First-principles data

Mg6As3P (space group R-3m) was studied in DFT-LDA, where its conduction-band effective mass equals 0.09 m_0.
rhombohedral CdCu₃SnSiO₈ (space group R3m) was studied in r²SCAN+D3(BJ)-ATM, where its conduction-band effective mass equals 2.20 m_0.
HfSn3O8 (space group C2/m) (+2.4% biaxial strain in the (001) plane) was studied in DFT (PBE), where its conduction-band effective mass equals 0.26 m_0.
Within DFT (PBE), rhombohedral ordered MgSn₀.₅Ge₀.₅O₃ (space group R3) is found to have a conduction-band effective mass of 0.30 m_0.
hexagonal Be₂YN₂Cl (space group P6̄m2) was studied in MS2, where its conduction-band effective mass equals 1.13 m_0.
monoclinic ordered Al₀.₅In₀.₅CuO₂ (space group P2/m) was studied in DFT (PBE), where its conduction-band effective mass equals 0.54 m_0.
HfPtS4 (space group P2/m) was studied in PBE+D3(BJ), where its conduction-band effective mass equals 0.44 m_0.
trigonal CdPbSSe (space group P3m1) was studied in DFT (PBEsol) (remark: doubtful), where its conduction-band effective mass equals 0.23 m_0.
Within DFT-LDA, trigonal Sc₂Ge₂Te₅ (space group P3̄m1) is found to have a conduction-band effective mass of 0.44 m_0.
Within r²SCAN+rVV10, monoclinic ordered SnPtS₃.₅Se₀.₅ (space group Cm) (uniaxially strained by +3% along [100], zero transverse strain) is found to have a conduction-band effective mass of 0.58 m_0.
trigonal ordered WSe₀.₂₅Te₁.₇₅ (space group P3m1) (uniaxial strain ε = -3% along [11̄00]) was studied in rev-vdW-DF2, where its conduction-band effective mass equals 0.44 m_0.
Within r2SCAN meta-GGA, kappa-Al₂O₃ is found to have a conduction-band effective mass of 0.39 m_0.
Within PBE+D3, tetragonal ordered In₀.₅Al₀.₅P (space group P4̄m2) is found to have a conduction-band effective mass of 0.15 m_0.
Within r2SCAN meta-GGA, tetragonal Li₅AgO₂S (space group P4/mmm) is found to have a conduction-band effective mass of 0.81 m_0.
orthorhombic ordered Zr₀.₅Ti₀.₅O₂ (space group Pmn2₁) (+1% equibiaxial strain in (001)) was studied in DFT-LDA, where its conduction-band effective mass equals 0.92 m_0.
Within DFT (PBEsol), orthorhombic ordered Ga₀.₇₅Al₀.₂₅P (space group Amm2) (at p = 1.5 GPa) (remark: doubtful) is found to have a conduction-band effective mass of 0.42 m_0.
MgZn3S4 (space group Pm) was studied in r2SCAN meta-GGA, where its conduction-band effective mass equals 0.22 m_0.
Within rev-vdW-DF2, trigonal Pd₃P₂S₈ (space group P3̄m1) (uniaxial strain ε = -3% along [11̄00]) is found to have a conduction-band effective mass of 0.96 m_0.
Within TPSS, monoclinic ordered In₀.₆Al₀.₄Sb (space group C2) is found to have a conduction-band effective mass of 0.04 m_0.
orthorhombic ordered Hf₀.₂₅Ti₀.₇₅O₂ (space group C222) (-3% biaxial strain parallel to (001), zero out-of-plane strain) was studied in DFT (PBEsol), where its conduction-band effective mass equals 0.59 m_0.
Within rVV10, monoclinic In₂B₃N₃P₂ (space group Cm) (at p = 5 GPa) is found to have a conduction-band effective mass of 0.50 m_0.
monoclinic YGaO₃ (space group C2/m) was studied in DFT (PBEsol), where its conduction-band effective mass equals 0.39 m_0.
Within r2SCAN meta-GGA, rhombohedral ordered K₀.₅Li₀.₅TaO₃ (space group R3m) is found to have a conduction-band effective mass of 1.52 m_0.
rhombohedral ordered KCl₀.₅Br₀.₅ (space group R3̄m) (-0.5% equibiaxial strain in (0001)) was studied in r²SCAN+D3(BJ), where its conduction-band effective mass equals 0.41 m_0.
Within MS2, tetragonal ordered Sc₀.₂₅In₀.₅Al₀.₂₅N (space group P4mm) (uniaxial strain ε = +2.4% along [110]) is found to have a conduction-band effective mass of 0.13 m_0.
Within DFT (PBEsol), monoclinic ordered Sn₀.₇₅Si₀.₂₅O₂ (space group C2/m) is found to have a conduction-band effective mass of 0.22 m_0.
rhombohedral KSbO₂ (space group R3̄m) was studied in DFT (PBE) (remark: doubtful: the gap is so narrow that the bands may be inverted), where its conduction-band effective mass equals 0.37 m_0.
Within DFT-LDA, rhombohedral InScZnO₄ (space group R3m) is found to have a conduction-band effective mass of 0.26 m_0.
hexagonal Mg₂PBr (space group P6̄m2) (sheared by +1.5% between the [11̄00] and [112̄0] axes) was studied in DFT (PBE), where its conduction-band effective mass equals 0.31 m_0.
Within PBE+D3(BJ), lithium formate monohydrate (LiCH₃O₃) is found to have a conduction-band effective mass of 3.18 m_0.
rhombohedral Ga₂CS (space group R3m) (uniaxial strain ε = +1% along [0001]) was studied in DFT (PBE), where its conduction-band effective mass equals 0.33 m_0.
Within PBE+D3(BJ), trigonal AlB₃N₃P (space group P3m1) is found to have a conduction-band effective mass of 0.70 m_0.